Simulation summary

- Pt<sub>2</sub>IBr<sub>3</sub> (space group #1), (001) biaxial strain, ε<sub>∥</sub> = -3%, ε<sub>⊥</sub> = 0: r²SCAN static dielectric constant ε<sub>0</sub> 8
- Hg<sub>4</sub>CdS<sub>4</sub>Se (space group #160): GGA-PBEsol formation energy per atom -0.3 eV atom⁻¹
- GaHg<sub>2</sub>CuSe<sub>4</sub> (space group #121): GGA-PBEsol calculated E<sub>g</sub> 0.0 eV
- Zn<sub>2</sub>RuSc<sub>2</sub> (space group #139): PET-OMat-S (machine-learned potential) elastic stiffness coefficient c<sub>44</sub> 49.65 GPa, Poisson's ratio (Hill) 0.317, longitudinal sound speed in the polycrystalline material 4.924 km/s, transverse elastic wave velocity in the polycrystal 2.551 km/s, θ<sub>D</sub> from elastic constants 329.1 K
- Hf2IrRh (space group Fm-3m): rMS-RPBEl density of states within about 0.2 eV of the Fermi energy 0.830 states/eV per atom, average band velocity magnitude at E<sub>F</sub> 5.053 10⁵ m/s
- RhZrHf<sub>2</sub> (space group #123): PET-OMat-S (machine-learned potential) softest optical mode frequency at q = 0 (negative if unstable) 79.57 cm⁻¹
- SrAg5 (space group F-43m): DFT-LDA density of states within about 0.2 eV of the Fermi energy 0.500 states/eV per atom
- W<sub>3</sub>MoNb<sub>6</sub> (space group #38): GGA-PBEsol softest optical mode frequency at q = 0 (negative if unstable) 90.00 cm⁻¹